Computed values

Within DFT (r2SCAN), the (10-10) surface of hexagonal NiSe in P63/mmc (6.3 Å film) is found to have an average DOS within approximately ±0.2 eV of the Fermi level of 0.551 states/eV per atom.
Within DFT (PBEsol), the point defect Ta(Nb) in rhombohedral NbKO3 in R3m (on 1 of 9 sublattice sites) is found to have a ΔE_sub of -0.65 eV.
orthorhombic GaIn2Te3 in Immm was studied in MACE-MPA-0 (machine-learned potential), where its frequency of the lowest Γ-point optical mode (negative values denote imaginary frequencies) equals 25.75 cm⁻¹.
The (10-11) surface of Ba2N in R-3m (13.4 Å film) was studied in DFT (PBEsol), where its mean nearest-neighbour distance equals 2.624 Å, its slab thickness d between the centres of the outermost atoms equals 11.69 Å and its shortest interatomic distance equals 2.560 Å.
the monoclinic ordered Hf0.5Zr0.5O2(100) surface in P2_1 (d_slab = 5.0 Å) was studied in SevenNet-0+D3(BJ) (machine-learned potential), where its surface energy γ equals 1.63 J m-2.
Within DFT (PBEsol), the rhombohedral ZrMg(11-20) surface in R-3m (d_slab = 6.1 Å) is found to have a work function Φ of 3.45 eV.
The (100) surface of Al5As4Sb in I-4m2 (8.2 Å film) was studied in hybrid DFT (HSE06), where its conduction band minimum below the vacuum level equals 4.03 eV.
The point defect Ni(i)⁰ in trigonal Al5Cu2Ni2Pt in P3m1 (30-atom host supercell, chemical potentials taken from the elemental phases) was studied in AM05 (remark: doubtful: it includes the strain energy of another functional's geometry), where its defect formation energy equals -0.98 eV.
A sheet of BiSbTe3 in P21/m (1 layer) was studied in PBEsol+D3, where its conduction band minimum below the vacuum level equals 4.23 eV.
Within DFT (PBEsol), the point defect As(Ge) in orthorhombic ordered PtGe0.5Si0.5 in Pmma (on 1 of 8 sublattice sites) is found to have an average DOS within approximately ±0.4 eV of the Fermi level of 0.225 states/eV per atom.
Within MACE-MPA-0+D3(BJ) (machine-learned potential), an atomically thin sheet of monoclinic AuLi3H4O4 in Cm (2 ML) is found to have a cleaving energy of 1.14 J m-2.
the rhombohedral Zr4C3N(11-20) surface in R-3m (d_slab = 8.3 Å) was studied in DFT (r2SCAN), where its average DOS within approximately ±0.2 eV of the Fermi level equals 0.263 states/eV per atom.
Within DFT (r2SCAN), the point defect v(Ni)⁰ (site 1 of 2) in orthorhombic Ni3Nb in Pmmn (nickel-rich, 32 atoms/cell) (remark: doubtful: it includes the strain energy of another functional's geometry) is found to have a defect formation energy of 1.48 eV.
full-Heusler AlCo2Cr was studied in WC (remark: doubtful: it includes the strain energy of another functional's geometry), where its E_form equals -0.23 eV/atom.
Within DFT (PBE), the monoclinic PtCoSi2(001) surface in P2_1 (d_slab = 4.7 Å) (remark: doubtful: it includes the strain energy of another functional's geometry) is found to have a surface energy γ of 0.77 J m-2.
A slab cut parallel to the (110) plane of Cd2LaCa (around 11 angstroms thick, outermost calcium swapped out for scandium) was studied in DFT (PBE), where its work function Φ equals 2.69 eV.
Within DFT (PBE), the orthorhombic ordered Hf0.5Ti0.5Si2(110) surface in F222 (d_slab = 8.5 Å) is found to have an average DOS within approximately ±0.2 eV of the Fermi level of 0.594 states/eV per atom.
Within DFT (PBEsol), the point defect B(C) (site 4 of 5) in rhombohedral ZrHfAl4C5 in R3m (on 1 of 15 sublattice sites) is found to have an average DOS within approximately ±0.4 eV of the Fermi level of 0.213 states/eV per atom.
The point defect I(Se) in trigonal TaMoS3Se in P3m1 (on 1 of 4 sublattice sites) was studied in PBE+D3(BJ), where its ΔE_sub equals 0.69 eV.
the orthorhombic WVSi4(010) surface in Cmmm (d_slab = 11.7 Å) was studied in DFT (PBEsol), where its surface energy γ equals 2.61 J m-2.
The point defect B(Si) in alpha-quartz SiO2 in P3_121 (on 1 of 9 sublattice sites) was studied in MACE-MPA-0 (machine-learned potential), where its ΔE_sub equals 3.65 eV.
Within optB86b-vdW, the rhombohedral CdPbTe2(11-20) surface in R-3m (d_slab = 4.4 Å) is found to have a conduction band minimum below the vacuum level of 4.00 eV.
Within PBE0@PBE, the trigonal BeCdSeTe(11-20) surface in P3m1 (d_slab = 10.4 Å) is found to have a calculated min. direct gap of 3.090 eV.
Within DFT (PBE), K3BrI2 in P-3m1 is found to have a lattice parameter along the a axis of 4.943 Å, a c of 12.15 Å, a density of 2.914 g/cm³, a mean nearest-neighbour distance of 3.475 Å and a shortest interatomic distance of 3.398 Å.
Within DFT (PBE), the monoclinic ordered NiGe0.5Si0.5(100) surface in P2_1 (d_slab = 14.0 Å) is found to have a surface energy γ of 0.55 J m-2.
the orthorhombic NiGe(010) surface (d_slab = 6.9 Å) was studied in DFT (PBE), where its average DOS within approximately ±0.2 eV of the Fermi level equals 0.465 states/eV per atom.
Within DFT (PBEsol), tetragonal SrBaK5Sb3 in I-4m2 is found to have a K_0 of 16 GPa.
Within MACE-MPA-0 (machine-learned potential), orthorhombic Sn4La in Cmcm is found to have an E_form of -0.45 eV/atom.
Within DFT (PBE), the trigonal SnO2(0001) surface in P3_121 (d_slab = 6.4 Å) is found to have a mean nearest-neighbour distance of 2.000 Å, a slab thickness d between the centres of the outermost atoms of 2.993 Å and a shortest interatomic distance of 1.948 Å.
Within DFT (PBEsol), tetragonal CdPd2La2 in P4/mbm (remark: doubtful) is found to have an average DOS within approximately ±0.2 eV of the Fermi level of 0.703 states/eV per atom.
the tetragonal Bi2O2Te(100) surface in I4/mmm (d_slab = 3.9 Å) was studied in DFT (PBE), where its ionization potential equals 4.49 eV.
Within DFT (r2SCAN), CrAlB3 in Cm (remark: doubtful) is found to have an average DOS within approximately ±0.2 eV of the Fermi level of 0.144 states/eV per atom.